Calculated properties

r2SCAN gives Y6AuSe2S3 (C2/m) a second-order elastic constant C$_{11}$ of 138 GPa, a second-order elastic constant C$_{12}$ of 41.1 GPa, a second-order elastic constant C$_{13}$ of 61.4 GPa, a second-order elastic constant C$_{22}$ of 139 GPa, a second-order elastic constant C$_{23}$ of 62.6 GPa and a second-order elastic constant C$_{33}$ of 125 GPa. r2SCAN gives NiPt2Cu (P4/mmm) a second-order elastic constant C$_{11}$ of 308 GPa, a second-order elastic constant C$_{12}$ of 184 GPa, a second-order elastic constant C$_{13}$ of 192 GPa, a second-order elastic constant C$_{33}$ of 261 GPa, a second-order elastic constant C$_{44}$ of 114 GPa and a second-order elastic constant C$_{66}$ of 102 GPa.